Computed values

| crystal | symmetry | theory | volume [Å³/atom] |
|---|---|---|---|
| tetragonal Mg1 Mn1 Sn1 | #129 | HSE06 | 22 |
| tetragonal Ba1 Pd1 Si2 Sn1 | #107 | WC | 22 |
| tetragonal In1 Pt1 Zn2 | #119 | mBEEF | 16 |
| TaMo5Rh2 | P-4m2 | MACE-MPA-0 (machine-learned potential) | 16 |